Simulation summary

r2SCAN run on K₄Cm₂(CO₃)₃F₄ (space group No. 5) finished: formation energy = -2.6 eV/atom
r2SCAN run on VW₃Mo₆ (space group No. 11) finished: average V Bader charge = 0.75 e, average W Bader charge = -0.12 e, average Mo Bader charge = -0.07 e
r2SCAN run on Ca4PtAgAu2 (space group R-3m) finished: λ_dip (reflectance) = 670 nm, minimum reflectance of the dip = 51 %
r2SCAN run on CaCuW₂O₈ (space group No. 2) finished: elastic constant C11 = 207 GPa, elastic constant C12 = 91.0 GPa, elastic constant C13 = 53.3 GPa, elastic constant C22 = 188 GPa, elastic constant C23 = 65.0 GPa, elastic constant C33 = 75.7 GPa
r2SCAN+rVV10 run on BSe₂ (boron diselenide) (space group No. 14) finished: shortest B–Se distance = 1.92 Å
r2SCAN+rVV10 shifted to the HSE06 gap run on Sn₂As₂Se₅ (space group No. 164) finished: calculated blueshift of the absorption onset from the bandgap = 0.20 eV, energy at which direct absorption first reaches 10 per micrometre = 0.57 eV, direct-transition absorption coefficient α(589 nm) = 79 per μm, photovoltaic efficiency limit of a 0.5 μm film from direct optical transitions = 5.7 %
r2SCAN run on PdClF₂ (space group No. 1) finished: average volume per atom = 16 Å^3/atom
r2SCAN run on ZrInGa₂ (space group No. 123) finished: Zr-4d N(EF) per eV per Zr atom = 0.58, In-5s N(EF) per eV per In atom = 0.048, In-5p N(EF) per eV per In atom = 0.21, Ga-4s N(EF) per eV per Ga atom = 0.13, Ga-4p N(EF) per eV per Ga atom = 0.22
r2SCAN+rVV10 run on PbSnCl₄ (space group No. 14) finished: me* = 0.85 m₀
r2SCAN+rVV10 run on CH₃Cl (space group No. 36) finished: elastic constant C44 = 9.7 GPa, elastic constant C55 = 8.3 GPa, elastic constant C66 = 3.8 GPa
r2SCAN + spin-orbit coupling run on WSiO5 (space group C2/c) finished: spin splitting of the valence band = 0.00 meV, spin-splitting coefficient αVB = 0.00 eV Å, spin splitting ΔCB = 0.00 meV, coefficient α of the linear-in-k spin splitting in the conduction band = 0.00 eV Å
r2SCAN run on La6Pt3C (space group P21/c) finished: resistivity × MFP, worst axis = 49.5 ×10⁻¹⁶ Ω m²
r2SCAN run on Mg₂PdBi₂ (space group No. 72) finished: small-sphere absorption in water over the 400–700 nm range = 17 μm²/μm³, small-sphere absorption in water over the 700–1350 nm range = 7.2 μm²/μm³
r2SCAN run on Mn4Al11 (space group P-1) finished: Im ε_inter at ħω = 0.5 eV = 33, Im ε_inter at ħω = 0.75 eV = 29, Im ε_inter at ħω = 1 eV = 28, Im ε_inter at ħω = 1.25 eV = 26, Im ε_inter at ħω = 1.5 eV = 27, Im ε_inter at ħω = 2 eV = 25
r2SCAN run on Ti₆NbMo₂ (space group No. 164) finished: hyperbolic bandwidth = 0.00 eV, mean imaginary part of the interband dielectric function from 800 to 2500 nm = 55
r2SCAN run on NbZn13 (space group C2/m) finished: real part of the dielectric function at 633 nm = -2.7, absorptive part ε2 of the complex permittivity for 633 nm light = 33